Computed values

U-Al compound UAl₄ [Imma, orthorhombic], (1 0 0)-oriented surface, 6.5-Å-thick slab by DFT (PBEsol) (remark: not the ground state) → theoretical electronic band gap 0.00 eV
ordered InP₀.₅Sb₀.₅ [P1, triclinic], neutral antimony vacancy (site 1 of 2), 36 atoms per supercell by HSE06 hybrid DFT (remark: doubtful: a missing or small moment may come from starting with too little spin, or none) → theoretical energy gap between occupied and unoccupied states 0.000 eV
AgNiO₂ (silver nickel oxide), slab model of the (001) surface, ≈7-Å-thick layer, indices in the ordered crystal's lattice basis by PBEsol+DMFT → theoretical electronic band gap 0.00 eV
Zr-Ni-Cu-Al compound ZrNiCuAl [P-6m2, hexagonal] by DFT-LDA (remark: doubtful: it includes the strain energy of another functional's geometry) → ΔE_f -0.51 eV per atom
HfTaSSe₃ [P3m1, trigonal], iodine substituting for sulfur, 1 of 4 replaced by HSE06+D3(BJ) (remark: doubtful: it includes the strain energy of another functional's geometry) → ΔE_sub -0.04 eV
CsY₂F₇ (cesium yttrium fluoride) [Cmmm, orthorhombic], neutral fluorine vacancy (site 1 of 3), 40 atoms per supercell by N12 (remark: doubtful) → total spin magnetic moment of the cell 0.000 μB, maximum site-projected spin moment 0.000 μB
Zr-Ir compound ZrIr₂ [I4₁/amd, tetragonal], (0 0 1)-oriented surface, 6.2-Å-thick slab by HSE06 hybrid DFT → electron work function 4.69 eV
Y4PtGa3 [Cm], neutral Ga interstitial, 32-atom cell by HISS → N(E) within ~0.4 eV of E_F 0.447 states/eV per atom
ordered ScSe₀.₅S₀.₅ [P6₃/mmc, hexagonal], phosphorus substituting for selenium, 1 of 8 replaced by DFT (PBEsol) → ΔE_sub 0.39 eV
InAsS3 [Pnma], Sb substituting for As, 1 in 8 by r2SCAN+D3(BJ) → a-axis length 9.452 Å, length of lattice vector b 3.700 Å, lattice parameter c 13.26 Å, mean dopant–neighbour distance over the 3 closest atoms 2.573 Å, volume change per atom 0.578 %
CoPdSi₄ (cobalt palladium silicide) [R-3m, rhombohedral], (11-20)-oriented surface, 5.8-Å-thick slab by r2SCAN meta-GGA → average distance from each atom to its closest neighbor 2.294 Å, film thickness (nucleus to nucleus) 3.949 Å, minimum nearest-neighbour distance 2.243 Å
Mg-La-Zn-Sn compound Mg₂LaZn₂Sn₂ [R-3m, rhombohedral], (11-20)-oriented surface, 11.7-Å-thick slab by MACE-MPA-0 (machine-learned potential) → surface energy per unit area 0.53 J m-2